compound & symmetry & functional & density [g/cm³] & energy above competing phases [meV/atom] & cohesive energy [eV/atom] & states at Fermi level [per eV per atom] & measured \\
\hline
Ti$_{10}$O$_{19}$ & P$\bar{1}$ & r2SCAN meta-GGA & 4.27 & 5 & 6.77 & 0.24 & Ti10O19 (phase not stated): cohesive energy 6.5508 eV per atom (0 K) \\